First-principles data

PBEsol predicts that the (0001) surface of GaInO3 (R-3) (4.7 Å film) has an ionization potential of 5.3 eV.

LAK gives As substituting for Si in 3R-CaSi2 (R-3m) (1 in 32) (remark: doubtful) a density of states within about 0.4 eV of the Fermi level of 0.180 states/eV per atom.

PBEsol predicts that Si replacing N in Al₂GaInN₄ (P4̄2m, no. 111) (substituted fraction x = 1/16) has a net spin moment of the cell of 1 μB and a largest spin moment on one atom of 0.150 μB.

LDA+SOC gives Si substituting for Ge (next to 4 Sn) in SnGe2 (P3m1) (1 in 16) a density of states within about 0.4 eV of the Fermi level of 0.089 states/eV per atom.

PBE0@PBE predicts that In₂SSe (P6₃mc, no. 186) has a theoretical widest gap near the Fermi level of 1.919 eV and a theoretical gap between filled and empty levels of 1.919 eV.

r2SCAN predicts that Ga replacing Ge in alpha-quartz GeO₂ (11.1% Ga substitution) has a lattice constant a of 5.008 Å, a lattice constant c of 5.644 Å, a mean distance from the doped site to its 4 nearest neighbours of 1.837 Å and a change in volume per atom of 0.520 %.

BLYP+D3 gives an atomically thin sheet of GaInSSe (remark: doubtful) an electron affinity of 4.2 eV.

r2SCAN predicts that AlGa₂InP₄(010) surface (Cm, no. 8) (t_film = 9.8 Å) has a surface energy of 0.8 J/m2.